Simulation summary

| Formula | Case | Method | Remark | ΔE_seg (bulk Ru substitutional reference, negative = exothermic segregation) [eV] |
|---|---|---|---|---|
| Ga at the Σ7 (21-30)[0001] symmetric tilt grain boundary in hcp Ru | substituting on the most compressed Ru site, one solute atom per 0.61 nm² | r2SCAN | this method missed its lab check | -0.77 |